Simulation summary

According to HSE06+D3(BJ), a 2D form of Sb3Se4 (R-3m) (1 ML) has an average DOS within approximately ±0.2 eV of the Fermi level of 0.340 states/eV per atom.
According to PBEsol+SOC, the (001) surface of AmP (Fm-3m) (16.8 Å film) has a vacuum work function of 3.7 eV.
At the vdW-DF-cx level, the V(P)⁰ defect (site 2 of 2) in Y8P3S4 (C2/m) (30-atom supercell, elemental reference states) (remark: doubtful: it includes the strain energy of another functional's geometry) shows a ΔEf of 3.9 eV.
According to r²SCAN, Mn2Ga2Si (P-3m1) has a unit-cell parameter a of 4.055 Å, a lattice parameter c of 5.082 Å, a density of 6.364 g/cm³, an average distance from each atom to its closest neighbor of 2.456 Å and a min. internuclear distance of 2.415 Å.